We ran r2SCAN on Ba1 Ir1 Sn1 [No. 12] and found that its Drude plasma energy ħΩ_p is 2.40 eV, its r.m.s. Fermi speed is 3.96 ×10⁵ m/s, its electrical resistivity times electron MFP is 37.5 ×10⁻¹⁶ Ω m², its minimum plasma frequency is 1.11 eV, its ωp,max is 3.63 eV and its electrical resistivity times electron mean free path (ρ·λ) for transport along the best axis is 17.9 ×10⁻¹⁶ Ω m².
When Au6 Hf2 Mg1 [No. 12] is calculated with r2SCAN, the Drude plasma energy ħΩ_p is 3.95 eV, the r.m.s. Fermi speed is 6.03 ×10⁵ m/s, the electrical resistivity times electron MFP is 20.9 ×10⁻¹⁶ Ω m², the minimum plasma frequency is 3.12 eV, the ωp,max is 4.68 eV and the electrical resistivity times electron mean free path (ρ·λ) for transport along the best axis is 15.4 ×10⁻¹⁶ Ω m².
We ran r2SCAN on Al4 La1 Rh2 Sr1 [No. 38] and found that its Drude plasma energy ħΩ_p is 3.56 eV, its r.m.s. Fermi speed is 4.61 ×10⁵ m/s, its electrical resistivity times electron MFP is 19.0 ×10⁻¹⁶ Ω m², its minimum plasma frequency is 3.03 eV, its ωp,max is 4.07 eV and its electrical resistivity times electron mean free path (ρ·λ) for transport along the best axis is 15.5 ×10⁻¹⁶ Ω m².
We ran r2SCAN on Ce3 Si2 [No. 127] and found that its Drude plasma energy ħΩ_p is 1.14 eV, its r.m.s. Fermi speed is 1.06 ×10⁵ m/s, its electrical resistivity times electron MFP is 46.9 ×10⁻¹⁶ Ω m², its minimum plasma frequency is 0.98 eV, its ωp,max is 1.40 eV and its electrical resistivity times electron mean free path (ρ·λ) for transport along the best axis is 35.1 ×10⁻¹⁶ Ω m².
We ran r2SCAN on Mg1 Pt2 Si2 [No. 12] and found that its Drude plasma energy ħΩ_p is 4.58 eV, its r.m.s. Fermi speed is 7.11 ×10⁵ m/s, its electrical resistivity times electron MFP is 17.4 ×10⁻¹⁶ Ω m², its minimum plasma frequency is 3.94 eV, its ωp,max is 5.26 eV and its electrical resistivity times electron mean free path (ρ·λ) for transport along the best axis is 13.3 ×10⁻¹⁶ Ω m².
When Nb4Al2CN [P-3m1] is calculated with r2SCAN, the Drude plasma energy ħΩ_p is 3.65 eV, the r.m.s. Fermi speed is 4.95 ×10⁵ m/s, the electrical resistivity times electron MFP is 20.5 ×10⁻¹⁶ Ω m², the minimum plasma frequency is 1.56 eV, the ωp,max is 4.33 eV and the electrical resistivity times electron mean free path (ρ·λ) for transport along the best axis is 14.9 ×10⁻¹⁶ Ω m².
We ran r2SCAN on As4 Ir3 Mg1 Sr2 [No. 115] and found that its Drude plasma energy ħΩ_p is 4.06 eV, its r.m.s. Fermi speed is 5.08 ×10⁵ m/s, its electrical resistivity times electron MFP is 16.4 ×10⁻¹⁶ Ω m², its minimum plasma frequency is 2.90 eV, its ωp,max is 4.53 eV and its electrical resistivity times electron mean free path (ρ·λ) for transport along the best axis is 13.1 ×10⁻¹⁶ Ω m².
We ran r2SCAN on Ca2Pt2Al3 [C2/m] and found that its Drude plasma energy ħΩ_p is 4.23 eV, its r.m.s. Fermi speed is 6.54 ×10⁵ m/s, its electrical resistivity times electron MFP is 20.1 ×10⁻¹⁶ Ω m², its minimum plasma frequency is 3.01 eV, its ωp,max is 5.37 eV and its electrical resistivity times electron mean free path (ρ·λ) for transport along the best axis is 15.1 ×10⁻¹⁶ Ω m².